Al4 Ni1 Sc2 Si2, (001) thin film, roughly 9 angstroms thick, using the ordered phase's crystallographic axes, outermost scandium atoms replaced by lutetium
functional: HSE06
remark: doubtful
work function: 2.79 eV

Ge1 La2 Ru2 Si1 (space group No. 99)
functional: AM05
density of states within about 0.4 eV of the Fermi level: 0.697 states/eV per atom

Mg2Au3Ag3 (space group Immm), (010) surface, 9.6 Å film
functional: HSE06
remark: doubtful
density of states within about 0.2 eV of the Fermi level: 0.263 states/eV per atom

orthorhombic LaInO3
functional: HSE06
calculated widest gap near the Fermi level: 4.308 eV
calculated gap between filled and empty levels: 4.308 eV

Mo1 Ni2 Ti3 (space group No. 123), neutral titanium vacancy (next to 4 Mo, 4 Ni and 6 Ti), 24-atom supercell
functional: BLYP
density of states within about 0.4 eV of the Fermi level: 1.118 states/eV per atom

Ag1 Pd3 Se6 (space group No. 146)
functional: HSE06
remark: doubtful
density of states within about 0.4 eV of the Fermi level: 0.333 states/eV per atom

CuV2F12, sheet
functional: r2SCAN+rVV10
ionization energy: 8.55 eV

Pt2 Ti3 Zn1 (space group No. 51), manganese-for-titanium substitution (next to 6 Pt, 4 Ti and 2 Zn), 1 of 12 replaced
functional: r2SCAN
remark: doubtful
lattice constant a: 13.62 Å
lattice constant b: 2.818 Å
lattice constant c: 4.780 Å
mean distance from the doped site to its 12 nearest neighbours: 2.791 Å
change in volume per atom: -0.424 %

As2 In6 N3 P1 (space group No. 156), zinc-for-indium substitution (site 1 of 6), 1 of 18 replaced
functional: LDA
density of states within about 0.4 eV of the Fermi level: 0.158 states/eV per atom

Nb1 O10 Ta3 (space group No. 8), nitrogen-for-oxygen substitution (site 8 of 8), 5% N-doped
functional: r2SCAN
net spin moment of the cell: 1 μB

Hf2Zr7 (space group P-62m)
functional: HSE06
remark: doubtful: it includes the strain energy of another functional's geometry
formation energy: 0.04 eV/atom

TaCo4Al3 (space group I4/mmm), Ga substituting for Al (site 2 of 2), 1 in 12
functional: SevenNet-l3i5 (machine-learned potential)
substitution energy: 0.67 eV

KMgAuSe2 (space group P2/c), neutral Mg vacancy, 30-atom cell, from the pure elements
functional: optPBE-vdW
remark: doubtful: it includes the strain energy of another functional's geometry
formation energy: 3.86 eV

B1 Ca1 Ru2 Si1 Sn1 (space group No. 99)
functional: PBEsol
volume: 16.3 Å³/atom

Ag4Au4Al (space group Cm)
functional: r2SCAN
volume: 17.1 Å³/atom

Mg4 Pt2 Y1 (space group No. 136)
functional: mBEEF
density of states within about 0.4 eV of the Fermi level: 0.518 states/eV per atom